amorphous InGaZnO4, Zn atom (bonded to 4 O and 1 H; to 4 O without the defect; 1.65 Å from the defect) at an O vacancy holding two H (charge 0; as two H on metals; the missing O was bonded to 1 Ga and 2 Zn; nearest metals Zn at 1.5 Å, Zn at 2.7 Å, Zn at 2.8 Å, Zn at 3.5 Å and Ga at 3.5 Å) | LAK on r²SCAN geometries (remark: such values missed their lab check; a learned potential made the glass; the structure isn't a minimum in HSE06; includes a lasting rearrangement of the glass; the sign means little, as η is near 1) | quadrupole coupling C_Q of ⁶⁷Zn -16.3 MHz